Calculated properties

Rh4Sn3Pb5 (P-43m)
functional: DFT-r2SCAN
density: 10.81 g/cm³
mean distance to the nearest neighbour: 2.796 Å
lattice constant a: 6.520 Å
mean distance from Sn to its 4 nearest neighbours: 2.797 Å
mean distance from Pb to its 4 nearest neighbours: 2.840 Å

Mg4P2O (I4/mmm)
functional: TPSS
volume: 15.7 Å³/atom

CsVSe2 (C2/c)
functional: DFT-r2SCAN
energy of formation: -1.20 eV/atom

ScInN2 (I41/amd)
functional: DFT-r2SCAN
mean electron mass: 0.22 m_e

TlGa4AlSb6 (P3m1)
functional: vdW-DF2
computed band gap: 0.00 eV

FrYTe2 (P6_3/mmc)
functional: DFT-HSE06
energy of formation: -1.58 eV/atom

Rh3In (I4/mmm)
functional: DFT-PBEsol
resistivity from phonons at 300 K (in the basal plane): 48.34 μΩ cm
resistivity from phonons at 300 K (along c): 55.66 μΩ cm
electron-phonon coupling constant λ: 0.331
electrons' mean free path at 300 K: 5.883 nm

SrGa3Si (I4mm)
functional: PET-MAD-S 1.6 (machine-learned potential)
lowest optical phonon at the zone centre (negative if imaginary): 85.13 cm⁻¹

SrIn5 (P6/mmm)
functional: TPSS
density of states within about 0.2 eV of the Fermi level: 0.492 states/eV per atom

InGa2Sb2As (Imm2)
functional: DFT-r2SCAN
density: 5.534 g/cm³
mean distance to the nearest neighbour: 2.558 Å
lattice constant a: 4.333 Å
lattice constant b: 12.93 Å
lattice constant c: 6.135 Å
mean distance from the Sb site to its 4 nearest neighbours: 2.699 Å

BaScSn (P4/nmm)
functional: mBEEF
computed band gap: 0.00 eV

In3AlAs2Sb2 (P3m1), -2% uniaxial strain along [0001]
functional: HSEsol
volume: 29.0 Å³/atom

La2Ag2SiZn (P3m1)
functional: optB88-vdW
remark: doubtful: it includes the strain energy of another functional's geometry
energy of formation: -0.40 eV/atom

Co4Ni3Pt3Cu2 (I4/mmm)
functional: WC
net moment: 0.83 μB/atom

BaZn2PtAu (I4mm)
functional: DFT-HSE06
energy of formation: -0.60 eV/atom

HgCd3Te4 (Pmm2)
functional: optB88-vdW
remark: doubtful: it includes the strain energy of another functional's geometry
energy of formation: -0.32 eV/atom

powellite (CaMoO4), +2% biaxial strain in the (001) plane
functional: DFT-r2SCAN
lattice constant a: 5.331 Å
lattice constant c: 11.22 Å
density: 4.168 g/cm³
mean distance to the nearest neighbour: 1.888 Å
shortest distance from Ca to its first shell of neighbours: 2.433 Å
longest distance from Ca to its first shell of neighbours: 2.533 Å
experiment: unstrained CaMoO4 (I41/a): a = 5.23, c = 11.44 Å; unstrained CaMoO4 (powellite, I41/a): density = 4.34 g/cm³ (average specific gravity of natural samples)

Mo7Al (Cmmm)
functional: DFT-r2SCAN
computed band gap: 0.00 eV

Sc2S3 (R-3), at 1.5 GPa
functional: DFT-r2SCAN
remark: without LO-TO splitting
top optical phonon: 362 cm-1

CaMg3Sb2N6 (P1)
functional: HISS+SOC
computed smallest direct gap: 3.421 eV

Ru4Ni2AlGa5 (I4mm)
functional: PET-OMat-S (machine-learned potential)
transverse speed of sound in a polycrystal: 2.890 km/s
elastic Debye temperature: 405.1 K

La2Y2O4TeSe (Amm2), -2% biaxial strain in the (001) plane
functional: DFT-PBEsol
lowest optical phonon at the zone centre (negative if imaginary): 73.83 cm⁻¹
mean electronic relative permittivity: 6.803
long-wavelength refractive index (mean over directions): 2.608

Sc4In2C (I4/mmm)
functional: DFT-r2SCAN
energy of formation: -0.59 eV/atom

PtPdNi4 (F-43m)
functional: MACE-MPA-0 (machine-learned potential)
longitudinal speed of sound in a polycrystal: 4.987 km/s
transverse speed of sound in a polycrystal: 2.421 km/s
elastic Debye temperature: 348.0 K

TiS (P6_3/mmc), -2.4% uniaxial strain along [1-100]
functional: DFT-r2SCAN
lowest optical phonon at the zone centre (negative if imaginary): 242.4 cm⁻¹

La4PAsBiSb (P2/m)
functional: DFT-r2SCAN
lowest optical phonon at the zone centre (negative if imaginary): 63.38 cm⁻¹

ScAl2N3 (I-4m2)
functional: DFT (LDA)
remark: doubtful: it includes the strain energy of another functional's geometry
energy of formation: -1.74 eV/atom

BaCuGe (P6_3/mmc)
functional: DFT-r2SCAN
energy of formation: -0.41 eV/atom

BaPdZn2Si (I4mm), +4.5% shear strain between [110] and [001]
functional: SCAN+rVV10
density of states within about 0.2 eV of the Fermi level: 0.423 states/eV per atom
energy relative to the unstrained cell: 4.241 meV/atom
shear stress: 1.659 GPa

Mo3Ru (P4/mmm)
functional: HSE12s+SOC
computed band gap: 0.00 eV
experiment: Mo3Ru (A15, Pm-3n): band gap = 0 eV (a metal, no gap)

SnGe7 (P3m1)
functional: MS-B86bl
remark: doubtful: it includes the strain energy of another functional's geometry
energy of formation: 0.05 eV/atom

HfZr2C3 (P3m1), +1.6% biaxial strain in the (0001) plane, other dimensions held
functional: DFT-PBEsol
computed smallest direct gap: 0.373 eV